According to mBEEF, ordered Ge₀.₅Sn₁.₅SiC (space group P1) (remark: doubtful: it includes the strain energy of another functional's geometry) has a ΔE_mix vs. Cm Ge₃Sn₃Si₂ and Cm C₃Sn₃Si₂ of 35.08 meV/atom.

According to r²SCAN+SOC, the neutral V_{C} defect (site 5 of 5) in ordered Ta₀.₅Nb₀.₅C (space group P1̄) (32-atom supercell, elemental reference states) (remark: doubtful: it includes the strain energy of another functional's geometry) has a ΔEf of 0.44 eV.

At the r2SCAN level, the neutral Hᵢ defect in CaNi₄Al₈ (space group C2/m) (cell size N_atoms = 26) shows a mean density of states in a window of roughly ±0.4 eV centred on EF of 0.296 states/eV per atom.

According to SevenNet-0 (machine-learned potential), Ca3ScCu3Au (space group I4/mmm) has a transverse wave speed cT in a polycrystalline solid of 1.909 km/s and a θD from elastic constants of 229.4 K.